BaHf2O6Sr [P4/mmm], (001) plane strained biaxially by +2%, remaining dimensions unchanged by GGA-PBE => mean electron effective mass 0.50 electron masses
T1-phase NaNbO3 by GGA-PBE (remark: doubtful) => mean electron effective mass 0.45 electron masses
Al2PSb [R3m], +1.2% shear strain between [1-100] and [11-20] by GGA-PBEsol (remark: doubtful) => mean electron effective mass 0.16 electron masses
Hf3Si3N8 [P-6], on the lattice of Ge3Si3N8 by GGA-PBEsol => mean electron effective mass 0.44 electron masses
In2Ga3Al3N8 [Pm] by GGA-PBEsol => mean electron effective mass 0.17 electron masses
Bi5SbTe9, 2D form, in-plane strain: +1%, biaxial by r2SCAN+rVV10 => mean electron effective mass 0.10 electron masses
Mg3O4Pb [I4mm] by DFT-LDA => mean electron effective mass 0.28 electron masses
HfMg2O6Ti [Fm-3m] by AM05 => mean electron effective mass 0.28 electron masses